Calculated properties

[DFT-PBEsol] BeCd4SSe4 (No. 44): polycrystalline transverse sound velocity = 1.866 km s⁻¹, Debye temperature derived from elastic moduli = 214.1 K
[DFT-HSE06] TiNbGa2As2 (No. 99), with the lattice vectors of TiNbSi2As2: lowest optical-branch frequency at the BZ center (negative for an imaginary mode) = 94.76 cm⁻¹